Calculated properties

1. Mn4AlSnC2 in P-6m2, neutral C vacancy, 32-atom cell: PBEsol+DMFT (remark: not the ground state) largest long-lived d-shell local moment in the paramagnetic state 2.712 μ_B, largest instantaneous d-shell magnetic moment 3.097 μ_B
2. Pt7Ag2 in P-31m, no. 162, Co_{Pt} (next to 6 Ag and 6 Pt), 1 in 21: PBEsol+DMFT largest long-lived d-shell local moment in the paramagnetic state 1.942 μ_B, largest instantaneous d-shell magnetic moment 2.065 μ_B